Calculations on AgSbF$_6$ (R$\bar{3}$) with BLYP yield a mean electron effective mass of 0.79 electron masses.
Calculations on PdNi$_7$Si$_4$ (I$\bar{4}$2m) with DFT-r2SCAN yield an elastic constant C33 of 215.4 GPa, an elastic constant C44 of 81.56 GPa, a Poisson's ratio (Hill average) of 0.354, a longitudinal speed of sound in a polycrystal of 6.147 km/s, a transverse speed of sound in a polycrystal of 2.921 km/s and an elastic Debye temperature of 420.8 K.